First-principles data

Ga2AlPAs2 (P3m1, no. 156)
functional: RPA@r2SCAN
formation energy: -0.55 eV per atom

LaRh2NiB (P4/mmm, no. 123)
functional: r2SCAN meta-GGA
formation energy: -0.62 eV per atom

Pt3InSb (P-6m2, no. 187)
functional: r2SCAN+rVV10
formation energy: -0.28 eV per atom

Cu2AgAu (P2/m, no. 10)
functional: SevenNet-0 (machine-learned potential)
formation energy: 0.05 eV per atom